First-principles data

According to PBEsol, F at the (101̄3)[12̄10] symmetric tilt boundary in hexagonal close-packed Ru (1.5 solute atoms per nm²) (remark: the same calculation in r2SCAN missed its lab check) has a segregation energy from its most stable site in bulk Ru (negative if bound) (most stable site) of -1.54 eV.
According to PBEsol, Ar diffusion along the coincidence-site-lattice interface between Ru(0001) and Ti-terminated TiN(111) (matched at 16:13 surface cells, rotated by 13.9°, TiN strained by 0.3% and 0.3%) (remark: the same calculation in r2SCAN missed its lab check; an idealized interface) has a segregation energy from its most stable site in bulk Ru (negative if bound) of -1.81 eV.